{"formula": "NiSi", "sg": "Pnma, orthorhombic", "case": "freestanding 0.77-nm-thick (100)-oriented thin film, 12-atomic-layer slab, both surfaces Si-terminated, unrelaxed spacing of 0.87 Å to the subsurface Ni layer, ordered O adlayer (5.4 atoms/nm²) on the top surface, T = 300 K, transport along [001]", "xc": "r2SCAN", "remark": "not checked against measurements", "ballistic conductance per width (Fermi level shifted by -0.2 eV) [G₀/nm]": 2.83, "ballistic conductance per width (Fermi level shifted by -0.1 eV) [G₀/nm]": 3.39, "ballistic conductance per width (Fermi level shifted by +0.1 eV) [G₀/nm]": 3.04, "ballistic conductance per width (Fermi level shifted by +0.2 eV) [G₀/nm]": 3.08}